Compound, Case, Functional, Remark, Charge state stable throughout the band gap of GaAs [e]
an O vacancy near the interface of HfO2 on Ga-terminated GaAs(001), "0.4 Å into the amorphous HfO2 from interface 2, the lower cation-terminated (001) face of GaAs against HfO2, at a site bonded to 2 Ga + 1 Hf", DFT (r2SCAN), one site in one model; shallow levels aren't counted, 0.00
As dangling bond (backed by two Ga and one Al) with O in place of the As near the interface of Al2O3 on As-terminated GaAs(001), "in GaAs, 1.0 Å from the lower As-terminated GaAs(001)/Al2O3 interface (no. 2)", DFT (r2SCAN), one site in one model; shallow levels aren't counted, 0.00